DFT results

[r2SCAN+rVV10] Y5Sb4P [I4/mmm]: mean energy of the filled phosphorus 3p states measured from the Fermi level = -2.40 eV
[r2SCAN+rVV10] monoclinic As3La10Se7 [C2/m]: mean energy of the filled arsenic 4p states measured from the Fermi level = -2.74 eV, Se 4p electron count per atom (filled states) = 4.5, mean energy of the filled selenium 4p states measured from the Fermi level = -4.37 eV
[r2SCAN+rVV10] rhombohedral actinium iridium telluride (Ac2IrTe) [R-3m]: mean energy of the filled tellurium 5s states measured from the Fermi level = -11.24 eV, Te 5p electron count per atom (filled states) = 4.4, mean energy of the filled tellurium 5p states measured from the Fermi level = -2.96 eV
[r2SCAN+rVV10] Ba2SnGeTe5 [Cmc21]: mean energy of the filled germanium 4s states measured from the Fermi level = -9.10 eV, Ge 4p electron count per atom (filled states) = 2.4, Te 5s electron count per atom (filled states) = 1.8, mean energy of the filled tellurium 5s states measured from the Fermi level = -10.77 eV, Te 5p electron count per atom (filled states) = 4.7, mean energy of the filled tellurium 5p states measured from the Fermi level = -2.16 eV
[r2SCAN+rVV10] Y3Bi2Se [P-3m1]: mean energy of the filled selenium 4p states measured from the Fermi level = -5.05 eV
[r2SCAN+rVV10] rock-salt AsCe: mean energy of the filled arsenic 4p states measured from the Fermi level = -2.09 eV
[r2SCAN+rVV10] orthorhombic La3P2Sb [Immm]: mean energy of the filled antimony 5p states measured from the Fermi level = -1.51 eV, P 3p electron count per atom (filled states) = 4.0, mean energy of the filled phosphorus 3p states measured from the Fermi level = -1.71 eV
[r2SCAN] trigonal As2SeY3 [P-3m1]: mean energy of the filled selenium 4p states measured from the Fermi level = -4.87 eV